Computed values

| compound | case | theory | remark | result |
|---|---|---|---|---|
| tetragonal (P42/nmc) Hf0.5Zr0.5O2 with La on 12.5% of the cation sites and Mo on 6.25% of the cation sites | stress-free, one quasi-random Hf13Zr13La4Mo2O64 cell | HSE06 on r2SCAN+rVV10 geometries | the same calculation in r2SCAN+rVV10 missed its lab check; the tetragonal cell is distorted, and is tetragonal only on average | relative energy (polar Pca2_1 phase = 0) -28.6 meV per formula unit |
| α-cristobalite SiO2(101) with 4.9 single silanols per nm² | reaction O-Ni(iPr-amd)* + N2H4 → O-Ni(NHNH2)* + HiPr-amd (co-reactant's ligand exchange; following O-H* + Ni(iPr-amd)2 → O-Ni(iPr-amd)* + HiPr-amd; the grafted Ni is bonded to one O and one OH of the surface; iPr-amd = N,N'-diisopropylacetamidinato), 1.63 nm² cell | rev-vdW-DF2//r2SCAN+rVV10 | not checked against measurements; the reference surface isn't in its lowest form; the reference surface relaxed to a lower form; the surface rearranged as it relaxed | ΔE_ads before reaction (negative if bound) -1.79 eV; reaction energy ΔE, separated reactants → separated products 0.61 eV; reaction energy from separated reactants to separated products, best site found -0.12 eV; product-complex energy relative to the separated reactants (products adsorbed, not yet desorbed) -1.18 eV; energy needed to release the adsorbed product into the gas phase 1.79 eV |